Simulation summary

compound & symmetry & system & theory & remark & effective mass of electrons [m_e] & experiment \\
\hline
rhombohedral Al$_3$Sc$_2$BN$_6$ & R3 & under biaxial strain of +3% in the (0001) plane & r²SCAN & - & 1.19 & - \\
ScAsS4 & I-4 & - & HSE & doubtful: it relaxed to a cell whose proportions differ from the given one's by over 8% & 0.80 & - \\
monoclinic HfPbSiO$_5$ & C2/c & - & MS2 & doubtful & 1.37 & - \\
orthorhombic Al$_2$Sc$_2$B$_3$N$_7$ & Imm2 & - & r²SCAN & - & 0.54 & - \\
monoclinic C$_5$H$_{11}$NO$_2$ & P2$_1$/c & 6 GPa & r2SCAN+D3(BJ)-ATM & doubtful & 3.79 & - \\
cubic Ne & Fm-3m & 4 GPa & r2SCAN+D3(BJ) & - & 0.71 & Ne (solid, Fm-3m) at ambient pressure: electron mass 0.5 m_e (from Wannier series of CH3I impurity, impurity exciton spectra) \\
C4H15B11Br6Ge & P-1 & - & r2SCAN+rVV10 & - & 0.96 & - \\
rhombohedral CeNF & R-3m & at the lattice parameters of ThNF & HSE & - & 4.86 & - \\
tetragonal TiZn$_2$Se$_4$ & I-42m & - & MS1 & - & 0.59 & - \\
In2Si2S5O & Cm & - & r2SCAN+D3(BJ)-ATM & - & 0.52 & - \\
orthorhombic Ti$_2$HfSiO$_8$ & Pmmn & - & TPSS & doubtful & 1.40 & - \\
rhombohedral Sc$_4$Sr$_2$BaO$_9$ & R-3m & - & r²SCAN & - & 0.70 & - \\
Ga2Al2BAs5 & R3m & - & r²SCAN & - & 0.09 & - \\
AgInOS & P21/c & on the lattice of AgGaOS & r²SCAN & - & 0.51 & - \\
triclinic C$_{10}$H$_8$Br$_2$F$_2$N$_2$Pd & P-1 & - & r2SCAN+rVV10 & - & 2.28 & - \\
zinc-blende BeTe & - & (111) biaxial strain, ε$_∥$ = +1.6%, ε$_⊥$ = 0 & mBJ & - & 0.41 & - \\
monoclinic C$_8$H$_2$Cl$_4$O$_4$ & C2/m & - & BEEF-vdW & doubtful & 2.56 & - \\
Pb2NiF6 & P-3m1 & - & rSCAN & - & 1.60 & - \\
Na4GaCl5 & C2/m & - & r²SCAN & - & 1.45 & - \\
triclinic C$_{12}$H$_{10}$Cl$_2$HgN$_2$O$_4$ & P-1 & - & rVV10 & - & 5.48 & - \\
MgHg3S4 & P-43m & - & r²SCAN & - & 0.10 & - \\
rhombohedral SnIn$_2$BaO$_6$ & R-3 & at the lattice parameters of SrIn$_2$SnO$_6$ & r2SCAN+rVV10 & - & 0.34 & - \\
monoclinic Sn$_2$H$_2$Cl$_4$ & P2$_1$/c & - & HSE & doubtful & 1.44 & - \\
rhombohedral Cd$_6$BeS$_7$ & R3 & - & r²SCAN & - & 0.18 & - \\